{"compound": "Mo/Cu(100) (single adatom, 3% biaxial tensile strain)", "method": "r2SCAN+rVV10", "remark": "not checked against measurements", "Ea for hopping along the fast-diffusion direction [eV]": 0.485, "Ea (exchange mechanism, adatom with surface atom) [eV]": 0.612}
{"compound": "4H-SiC", "system": "S_C-O_C complex, 4H polytype, charge +2, C1 symmetry, atom: the defect's O, with 3 Si as neighbours", "method": "r2SCAN", "maximum eigenvalue of the atom's 3×3 on-site Hessian block (all other atoms frozen) [eV/Å²]": 22.5, "self-force constant along the middle principal axis with the rest of the lattice frozen [eV/Å²]": 12.0, "minimum principal value of the onsite force-constant tensor Φii (all other atoms clamped) [eV/Å²]": 6.78}
{"compound": "gaseous Mn(OH)2", "system": "name: dihydroxomanganese", "method": "binary-encounter-Bethe (BEB) theory on Hartree-Fock orbitals with an ωB97M-V threshold", "remark": "not checked against measurements; Hartree-Fock's electronic state may differ from DFT's", "electron-impact TICS at 10 eV [Å²]": 0.00182, "electron-impact TICS at 12 eV [Å²]": 0.0835, "electron-impact TICS at 15 eV [Å²]": 0.702, "electron-impact TICS at 20 eV [Å²]": 1.98, "electron-impact TICS at 30 eV [Å²]": 4.01, "electron-impact TICS at 50 eV [Å²]": 5.95}
{"compound": "bare, unpassivated (110) RuAl", "system": "Cl atom (bonded to Sn) of intact adsorbed SnCl4, adsorbate coverage of 1.00 per nm²", "method": "r2SCAN ΔSCF on r2SCAN+rVV10 geometries", "remark": "not checked against measurements; partly dissociated, with a bond stretched by over 18%; at best metastable, as a reacted form is lower; a charge-transfer final state, so the main line may lie higher", "Cl 2p3/2 CLS vs. Sn-bonded Cl in gas-phase SnCl₄ (WF of the adsorbate-free surface added) [eV]": -3.52, "Cl 2p3/2 final-state shift (screening part only) vs. Sn-bonded Cl in SnCl₄(g), after adding the adsorbate-free surface work function [eV]": -2.21}
{"compound": "amorphous WO₃ with an OH density of 4.1 nm⁻², as a model of native W oxide", "system": "bis(acetylacetonato)dicarbonylruthenium adsorbed, cell footprint 1.46 nm²", "method": "r2SCAN+rVV10", "remark": "one patch of a glass that a learned potential made", "nearest-neighbour distance from the molecule's O to surface H [Å]": 1.79, "relative lengthening of the molecule's most elongated Ru-O bond upon adsorption [%]": 6, "net Bader charge of the adsorbed molecule [e]": 0.09}
{"compound": "MeSH adsorbed on W(110), with half a layer of O in threefold hollows (2×1)", "system": "intact molecule, surface coverage 0.88 nm^-2", "method": "r2SCAN+rVV10", "remark": "at best metastable, as a reacted form is lower in r2SCAN+rVV10", "deformation energy of the substrate [eV]": 0.21, "molecular deformation energy on adsorption [eV]": 0.05, "interaction energy of the strained adsorbate and surface in the distortion/interaction analysis [eV]": -1.42, "nonlocal dispersion contribution to the adsorption energy [eV]": -0.37, "adsorption ΔZPE [eV]": 0.05, "top harmonic vibrational wavenumber of the adsorbate [cm^-1]": 3147}
{"compound": "surface reaction cyclo[C(CHCH)CHCHCHCHCH](ads) → cyclo[C(CHC)CHCHCHCHCH](ads) + H(ads) on Ru(101̄5)", "method": "rev-vdW-DF2", "remark": "not checked against measurements", "reaction energy for separately adsorbed reactants and products [eV]": -0.49}
{"compound": "β-Si3N4", "space_group": "P63/m", "system": "C on N's site, charge +1, C3 symmetry, atom: the defect's C, with 1 N and 3 Si as neighbours", "method": "PBEsol at r2SCAN's lattice", "highest single-atom vibrational wavenumber with all other atoms frozen [cm^-1]": 793}
{"compound": "reaction Zr(N(CH3)2)2* → Zr(N(CH3)2)* + N(CH3)2* on Si-terminated ZrSi2(021) (axes c < a < b)", "method": "RPBE//rev-vdW-DF2", "activation energy (Ea) relative to the adsorbed reactant state [eV]": 0.71}
{"compound": "HF₂⁻ attack on a Si(GeH₃)₂(OH)-GeH₃ cluster representing SiGe with Si–Ge bond rupture in aqueous medium", "system": "extra explicit waters: 3, etchant: 1 M, mechanism: associative", "method": "PBE0-D3(BJ)/SMD//B3LYP-D4", "remark": "this method missed its lab check", "Gibbs free energy of association of the separated reactants into the reactant complex at 25 °C [kJ/mol]": 18.5, "free energy of TS1 with respect to the isolated reactants at 25 °C (Si–F formation with 2 H transfers) [kJ/mol]": 58.5, "relative free energy ΔG of the adduct IM1 at 25 °C (separated reactants taken as zero) [kJ/mol]": 51.8, "Gibbs energy of the Si–Ge cleavage transition state (TS2) at 25 °C measured from the reactants at infinite separation [kJ/mol]": 62.1, "Gibbs energy at 25 °C of the third reaction intermediate (bond broken, new group bonded to the center) minus that of the separated reactants [kJ/mol]": 65.6, "ΔG_TS4 relative to the sum of the isolated reactants (H transfer, T = 25 °C) [kJ/mol]": 67.3}
{"compound": "a free-standing (110) film of 2 cation layers cut from rutile (P42/mnm) GeO2", "system": "bare", "method": "r2SCAN+rVV10", "remark": "not checked against measurements", "diagonal component of the surface stress tensor along the 2.88 Å cell edge (tension positive) [N/m]": 4.89, "surface stress in the in-plane direction orthogonal to the 2.88 Å edge of the surface cell (positive values tensile) [N/m]": -0.38, "magnitude of the shear component of the surface stress along the 2.88 Å axis [N/m]": 0.00}
{"compound": "rutile-type TiO₂ with 2 substitutional Al on the Ti sublattice and 1 vacancy on the O sublattice per 16-formula-unit cell", "system": "lowest-energy config. found, fully strained (101) epi film on MoO₂, SG P1, ideal rutile a, b, c axes", "method": "r2SCAN+rVV10", "remark": "this method missed its lab check; the rutile cell can't hold a distortion that may lower it; for one orientation of the dopants; the cell is polar, so this may be a frozen ferroelectric's response; r2SCAN+rVV10 missed a lab check of how strain shifts anatase's soft mode; undoped rutile TiO2 comes out much too soft", "frequency of the soft mode polarized along a [cm^-1]": 57, "ω_soft (E ∥ b) [cm^-1]": 57, "frequency of the c-polarised soft phonon [cm^-1]": 94, "soft-mode fraction of the ionic dielectric constant along a": 0.59, "relative contribution of the soft mode to the lattice dielectric constant along b": 0.58, "relative weight of the soft mode in the phonon part of the permittivity (E ∥ c)": 0.28}
{"compound": "tetragonal TaTiN₂", "space_group": "I4₁/amd", "system": "Wᵢ, atomically ordered alloy", "method": "RPBE on r2SCAN geometries", "remark": "not checked against measurements", "dissolution energy of W, referenced to bulk W [eV]": 8.98}
{"compound": "amorphous In2O3", "system": "O atom (bonded to 4 In at 2.13 to 2.52 Å), defect-free, quenched sample 4", "method": "LAK on r2SCAN geometries", "remark": "such values missed their lab check; a learned potential made the glass", "C_Q(¹⁷O) [MHz]": -2.11}
{"compound": "borophosphosilicate glass with three B and two P to 14 Si (modelled as Si28B6P4O75)", "system": "reaction Si-O + H2 → Si-H + H-O of one molecule with one Si-O bond, at one 1.6 Å bond picked for a low transition state, with the attacked Si bonded to 4 O, and the leaving O to 2 Si at an angle of 149° to the bond", "method": "r2SCAN+rVV10", "remark": "the glass is a bond-switching model; a higher saddle may lie on the way", "computed transition-state band gap at Γ [eV]": 5.29}
{"compound": "neutral Sc atom interacting with a neutral Re atom in vacuum", "system": "lowest state found, E(AB) − E(A) − E(B)", "method": "scalar-relativistic LDA", "remark": "not checked against measurements; lacks spin-orbit coupling, which matters here", "energy relative to the separated atoms at R = 1.6 Å [eV]": 0.479, "energy relative to the separated atoms at R = 1.8 Å [eV]": -3.217, "energy relative to the separated atoms at R = 2 Å [eV]": -4.506}
{"compound": "gaseous Bi(NCO)3", "method": "PBE0-D3(BJ)", "distance from the central Bi to the ligand N atom [Å]": 2.124, "IAO net atomic charge on the central bismuth atom [e]": 1.42, "q_Bader(Bi), central atom [e]": 1.78}
{"compound": "wurtzite GaN with Sr on 8.33% of the cation sites and Ge on 8.33% of the cation sites", "system": "stress-free, one quasi-random Ga40Sr4Ge4N48 cell", "method": "r2SCAN+rVV10", "remark": "this method missed its lab check", "high-frequency dielectric constant perpendicular to the c axis": 5.67, "ε∞ parallel to c": 5.83}
{"compound": "GaAs", "space_group": "F4̄3m", "system": "ordered alloy with Sb on 1 of 4 As sites, neutral Ga₄As₃Sb supercell, space group P4̄3m, (111)[112̄] shear, all other stress components relaxed", "method": "r2SCAN", "volume strain εV under 42% applied shear strain [%]": -4.9}
{"compound": "the CsCl-type NiAl(110) / about 5 Å of melt-quenched TaN / CsCl-type NiAl(110) junction", "system": "the lowest in energy of 3 small samples, listed from the bottom up, close-packed rows parallel", "method": "r2SCAN", "remark": "a learned potential made the glass; the film has reacted with the leads", "mean Bader partial charge of Ta in the interlayer [e]": 1.71, "mean Bader partial charge of N in the interlayer [e]": -1.71}
{"compound": "Al₂MgO₄ spinel", "space_group": "Fd3̄m", "system": "Clᵢ, Δμi = 0 for all elements, relative to the elemental phases", "method": "HSE06", "remark": "a lower state may be missing; not converged with the cell's size; the guest may have taken a host atom's site; not checked against measurements", "E_f(q = -1, EF = E_VBM) [eV]": 10.19}
{"compound": "hydrogen interstitial defect in amorphous In-Ga-Zn oxide of metal composition In:Ga:Zn = 3:2:1", "system": "N = 174 atoms, sample 2, EF − E_CBM = 0, with respect to ½H₂", "method": "r2SCAN", "remark": "a learned potential made the glass; not checked against measurements", "site-minimum formation energy, charge +1 [eV]": -1.29, "energy of formation at the most favourable site (charge -1, only the hydride included at -1) [eV]": 0.71}
{"compound": "bare Mo(110)", "system": "reaction BuCN → C5H8N* + H* (by C-H scission; BuCN = pentanenitrile), 1.12 nm² cell, gas at 10 Pa", "method": "transition-state theory on r2SCAN+rVV10", "remark": "this method missed its lab check on sticking probabilities", "Arrhenius activation energy of the reaction from the adsorbed state at 250 °C [eV]": 0.64, "lg(A/s⁻¹) for the forward reaction of the adsorbed reactant, T = 250 °C": 12.2, "log10 of the surface reaction rate constant relative to the adsorbed state, k in s⁻¹, T = 250 °C": 6.0, "lg(k_rev/s⁻¹), T = 250 °C": 3.9, "log10 γ (γ = reaction probability per collision) at 250 °C": 0.0}
{"compound": "formation of the CO⁺/HfF₄⁻ ion pair in electron collisions with free HfF₄(CO) molecules", "method": "PBE0-D3(BJ)//ωB97X-D3(BJ)", "remark": "not checked against measurements", "thermochemical threshold at 0 K [eV]": 13.86}
{"compound": "OH-terminated amorphous SiO₂ (4.1 OH nm⁻²)", "system": "reaction OH* + HexSH → C6H13S* + H2O (HexSH = hexanethiol), cell footprint 1.45 nm²", "method": "rev-vdW-DF2//r2SCAN+rVV10", "remark": "r2SCAN+rVV10 missed its lab check on barriers; one patch of a glass that a learned potential made; the slab has a lower form", "activation barrier from the adsorbed state [eV]": 1.42, "TS energy relative to separated reactants [eV]": 0.43}
{"compound": "monoclinic WCl₅", "space_group": "C2/m", "method": "RPBE//rev-vdW-DF2", "remark": "open d shells are described poorly without a U; only collinear orders in a small cell were searched", "total magnetization per formula unit [μ_B]": 0.67, "maximum local moment m_max [μ_B]": 0.72}
{"compound": "amorphous phase of In-Ga-Zn-O with 10:1:1 cation stoichiometry", "system": "In atom (bonded to 5 O; 2.62 Å from the defect) at interstitial H (charge -1; as a hydroxyl; nearest metals In at 2.6 Å, In at 2.6 Å, In at 2.8 Å, In at 2.9 Å and In at 3.0 Å)", "method": "r2SCAN", "remark": "such values missed their lab check, which had only other elements; a learned potential made the glass; it may ionize in a larger cell; metals trap two of the electrons, and in HSE06 such forms are almost never as stable as charge +1; includes a lasting rearrangement of the glass", "¹¹⁵In nuclear quadrupole coupling constant (C_Q) [MHz]": 261, "quadrupole asymmetry parameter η": 0.66}
{"compound": "amorphous phase of In-Ga-Zn-O with 2:3:1 cation stoichiometry", "system": "Ga atom (bonded to 4 O at 1.84 to 1.87 Å), no defects, quench #2", "method": "LAK on r2SCAN geometries", "remark": "such values missed their lab check; a learned potential made the glass; the sign means little, as η is near 1", "⁷¹Ga NMR quadrupolar coupling parameter C_Q [MHz]": -10.7}
{"compound": "HCN/Rh(111)", "method": "optB88-vdW//rev-vdW-DF2", "remark": "the same calculation in rev-vdW-DF2 missed its lab check on binding energies", "G_ads (harmonic), 10 Pa, 200 °C [eV]": -0.20, "G_ads (harmonic), 10 Pa, 300 °C [eV]": 0.06, "G_ads (harmonic), 10 Pa, 400 °C [eV]": 0.31}
{"compound": "polar orthorhombic (Pca21) ZrO2", "system": "(001) film at 0% biaxial strain, uniform polarization reversal through the tetragonal structure", "method": "r2SCAN+rVV10", "remark": "this method missed its lab check; real films switch at far lower fields", "intrinsic coercive field from the maximum slope of the switching path, forward [MV/cm]": 11.1, "theoretical intrinsic coercivity from the steepest slope of the polarization-reversal path, backward [MV/cm]": 10.9}
{"compound": "gas-phase ligand exchange Pt(MeCp)(CH3)3 + Zn(C2H5)2 → Pt(C2H5)(MeCp)(CH3)2 + Zn(C2H5)(CH3)", "method": "transition-state theory with Eckart tunneling on r2SCAN-D4//ωB97X-D3(BJ)", "remark": "not checked against measurements; a far lower saddle may exist; another path may be far faster", "log₁₀[k∞(100 °C)/(cm³ molec⁻¹ s⁻¹)]": -38.5, "log₁₀[k∞(200 °C)/(cm³ molec⁻¹ s⁻¹)]": -34.0, "log₁₀[k∞(300 °C)/(cm³ molec⁻¹ s⁻¹)]": -31.0, "log₁₀[k∞(400 °C)/(cm³ molec⁻¹ s⁻¹)]": -28.8}
{"compound": "an isolated pair of neutral Kr and Ir atoms", "system": "lowest electronic state found, spin-unrestricted", "method": "scalar-relativistic r2SCAN", "number of spin-up minus spin-down electrons with the atoms 2.4 Å apart": 3, "number of spin-up minus spin-down electrons with the atoms 2.6 Å apart": 3, "number of spin-up minus spin-down electrons with the atoms 2.8 Å apart": 3}